{"formula": "RuAl", "sg": "Pm3̄m", "case": "randomly distributed substitutional Pt on Ru sites, Ru-site fraction 24%, overall site fraction 11.8/100, no phonons, direction-averaged", "xc": "PBEsol + Kubo-Greenwood", "ρ0 [μΩ cm]": 14.0, "specific residual resistivity of the defects ρ0/c [μΩ cm per % of sites]": 1.2}
{"formula": "Rh", "sg": "Fm-3m", "case": "randomly placed F atoms on Rh sites, 5.8 per 100 lattice sites, atoms at rest, averaged over directions", "xc": "PBEsol + Kubo-Greenwood", "remark": "many defects may have changed form on relaxing", "ρ0 [μΩ cm]": 21.5, "specific residual resistivity of the defects ρ0/c [μΩ cm per % of sites]": 3.7}